First-principles data

* PdSeS (Pca21, #29), (100) slab: r2SCAN+rVV10 VBM depth below vacuum 5.02 eV
* rock-salt germanium monotelluride, (100) slab: r²SCAN VBM depth below vacuum 4.40 eV
* KCoMn2O6 (P-31m, #162), (0001) slab: r2SCAN+U VBM depth below vacuum 3.60 eV
* tristrontium tungstate (Sr3WO6) (P21/c, #14), (112) slab: r²SCAN VBM depth below vacuum 5.24 eV
* LiBiSe2 (Fd-3m), (100) surface: r2SCAN+rVV10 VBM depth below vacuum 5.04 eV
* ZnBe2S3 (Imm2, #44), (010) slab: r²SCAN VBM depth below vacuum 6.62 eV
* SrMg2O3 (Immm, #71), (010) slab: r²SCAN VBM depth below vacuum 4.54 eV
* CuSi2P3 (Cmc21, #36), (110) slab: r²SCAN VBM depth below vacuum 5.34 eV
* BiRh2AsTe2 (P21, #4), (001) slab: r2SCAN+rVV10 VBM depth below vacuum 4.67 eV
* silver tetraiodozincate (Ag2ZnI4) (I-4, #82), (001) slab: r²SCAN VBM depth below vacuum 6.33 eV
* Ba3Bi2O6 (I4/mmm, #139), (101) slab: r²SCAN VBM depth below vacuum 2.94 eV
* Ca3Bi2Te6 (R-3m, #166), (0001) slab: r2SCAN+rVV10 VBM depth below vacuum 5.83 eV
* Dy2WO6 (C2/c, #15), (221) slab: r²SCAN (remark: 4f levels left out) VBM depth below vacuum 6.61 eV
* InSbS3 (Pnma), (001) surface: r²SCAN VBM depth below vacuum 6.18 eV
* silver(I) nitrate (AgNO3) (R3c, #161), (11-20) slab: r2SCAN+rVV10 VBM depth below vacuum 6.84 eV
* Na2LiTaNb2O6 (P-6m2, #187), (0001) slab: r²SCAN VBM depth below vacuum 1.20 eV
* AlSnF5 (P212121, #19), (100) slab: r²SCAN VBM depth below vacuum 6.85 eV
* ZnPt4S5 (I-4m2, #119), (001) slab: r²SCAN VBM depth below vacuum 5.36 eV
* CdZn2Se3 (Cmc21, #36), (010) slab: r2SCAN+rVV10 VBM depth below vacuum 5.93 eV
* NaAgIn2Se4 (R-3m, #166), (01-18) slab: r²SCAN VBM depth below vacuum 5.18 eV
* Ga2Se5 (I4/m, #87), (110) slab: r2SCAN+rVV10 VBM depth below vacuum 5.75 eV
* Li2Sr5Ca10Si4S18 (R-3m, #166), (0001) slab: r2SCAN+rVV10 VBM depth below vacuum 3.91 eV
* PbZrO3 (Pbam), (001) surface: r²SCAN VBM depth below vacuum 5.50 eV
* Na3TaNb2O6 (P-6m2, #187), (0001) slab: r²SCAN VBM depth below vacuum 2.52 eV
* CaAl2Sb2 (R-3m, #166), (10-14) slab: r2SCAN+rVV10 VBM depth below vacuum 3.56 eV
* Ca2ZrTiSi2O10 (P-1, #2), (110) slab: r²SCAN VBM depth below vacuum 6.82 eV
* K2ReN3 (Cmcm, #63), (100) slab: r2SCAN+rVV10 VBM depth below vacuum 2.69 eV
* GeSiO4 (Cmmm, #65), (010) slab: r²SCAN VBM depth below vacuum 8.02 eV
* CsHgAlTe3 (C2/c, #15), (001) slab: r²SCAN VBM depth below vacuum 4.43 eV
* MgMnB24C4 (Imm2), (100) surface: r²SCAN VBM depth below vacuum 4.54 eV
* GaOCl (Pca21), (010) surface: r2SCAN+rVV10 VBM depth below vacuum 8.35 eV
* BeSiP2 (Pca21), (010) surface: r²SCAN VBM depth below vacuum 5.85 eV